DFT results

PBEsol + transition-state theory with r2SCAN vibrations predicts that W₅Si₃ (I4/mcm, tetragonal) (0.2 at.% excess W) (remark: the same calculation in r2SCAN missed its lab check on diffusion in compounds; leaves out a mechanism that could be faster; a lower path may exist) has a Arrhenius activation energy at 300 °C of the net-transport (not tracer) diffusivity of W (in the basal plane) of 5.33 eV, a log10 of the net-transport (not tracer) diffusivity of W in cm²/s at 100 °C (in the basal plane) of -71.6, a log10 of the net-transport (not tracer) diffusivity of W in cm²/s at 300 °C (in the basal plane) of -46.4 and a log10 of the net-transport (not tracer) diffusivity of W in cm²/s at 400 °C (in the basal plane) of -39.5.

RPBE + transition-state theory with r2SCAN vibrations gives Al5W (P6322) (stoichiometric crystal) (remark: the same calculation in r2SCAN missed its lab check on diffusion in compounds; a lower path may exist) a Arrhenius activation energy at 300 °C of the net-transport (not tracer) diffusivity of W (along c) of 4.83 eV, a log10 of the net-transport (not tracer) diffusivity of W in cm²/s at 100 °C (along c) of -64.3, a log10 of the net-transport (not tracer) diffusivity of W in cm²/s at 300 °C (along c) of -41.5 and a log10 of the net-transport (not tracer) diffusivity of W in cm²/s at 400 °C (along c) of -35.2.